orthorhombic RbCs5O6 (Imm2) | PBE+D3(BJ) | conduction-band effective mass 0.60 mₑ
orthorhombic AlBP2 (Pmc21) | PBE+D3(BJ) | conduction-band effective mass 0.37 mₑ
orthorhombic sodium trisulfide (Na2S3) (Cmc21) | r²SCAN | conduction-band effective mass 0.52 mₑ
Ga2AlAs3 (Pm) | r²SCAN+D3(BJ) | conduction-band effective mass 0.08 mₑ